Simulation summary

Task: estimate the MACE-MPA-0 (machine-learned potential) result for L12 MnZn3 (remark: not the ground state).
Answer: min. optical phonon freq. at Γ (imag. as negative) 126.4 cm-1

Task: estimate the DFT-PBEsol result for Cs2LiYBr6 (Fm-3m).
Answer: min. optical phonon freq. at Γ (imag. as negative) 15.78 cm-1

Task: estimate the DFT-PBEsol result for ordered FeSn0.5Ge0.5 (P4/mmm).
Answer: min. optical phonon freq. at Γ (imag. as negative) 87.65 cm-1

Task: estimate the DFT-PBEsol result for Ca2ScNbO6 (Fm-3m).
Answer: min. optical phonon freq. at Γ (imag. as negative) -230.4 cm-1, average high-frequency dielectric constant 5.023, mean long-wavelength refractive index 2.241 and refractive index difference ne − no 0.000

Q: What does r²SCAN+D3(BJ)-ATM give for zinc aluminate spinel (Fd-3m)?
A: The min. optical phonon freq. at Γ (imag. as negative) is 194.5 cm-1, the average high-frequency dielectric constant is 3.217, the mean long-wavelength refractive index is 1.794 and the refractive index difference ne − no is 0.000.
As measured, it has a refractive index of 1.78 (gahnite, at 589 nm).

Task: estimate the DFT-PBEsol result for CoPdCu2N (P4/mmm).
Answer: min. optical phonon freq. at Γ (imag. as negative) 119.2 cm-1

Q: What does MACE-MPA-0 (machine-learned potential) give for CdGeTeO6 (P312)?
A: The min. optical phonon freq. at Γ (imag. as negative) is 118.2 cm-1.

Task: estimate the SevenNet-0 (machine-learned potential) result for MnIn (P6/mmm).
Answer: min. optical phonon freq. at Γ (imag. as negative) 43.56 cm-1

Task: estimate the DFT-r2SCAN result for YCu2Si2 (I4/mmm).
Answer: min. optical phonon freq. at Γ (imag. as negative) 119.7 cm-1

Q: What does PET-OMAD-S (machine-learned potential) give for La2Ag2O5 (C2/m) (external pressure of 8 GPa)?
A: The min. optical phonon freq. at Γ (imag. as negative) is 70.50 cm-1.

Q: What does DFT-r2SCAN give for AuCuIn2Te4 (I-42m)?
A: The min. optical phonon freq. at Γ (imag. as negative) is 25.56 cm-1.

Q: What does DFT-PBEsol give for SrO3 (Aea2) (at 15 GPa)?
A: The min. optical phonon freq. at Γ (imag. as negative) is 26.75 cm-1, the average high-frequency dielectric constant is 3.378 and the mean long-wavelength refractive index is 1.838.

Task: estimate the DFT-r2SCAN result for BaIn2O4 (I41/amd) (keeping the BaAu2O4 lattice).
Answer: min. optical phonon freq. at Γ (imag. as negative) 89.50 cm-1, average high-frequency dielectric constant 4.029, mean long-wavelength refractive index 2.007 and refractive index difference ne − no 0.038

Task: estimate the PET-OMat-S (machine-learned potential) result for CsRbZnSe (F-43m).
Answer: min. optical phonon freq. at Γ (imag. as negative) 41.20 cm-1

Q: What does DFT-HSE06 give for ordered CaAuP0.5Sb0.5 (P3m1)?
A: The min. optical phonon freq. at Γ (imag. as negative) is 45.81 cm-1.

Q: What does PBEsol+D3 give for ordered In0.5Ga0.5P0.5Sb0.5 (P3m1)?
A: The min. optical phonon freq. at Γ (imag. as negative) is 40.01 cm-1.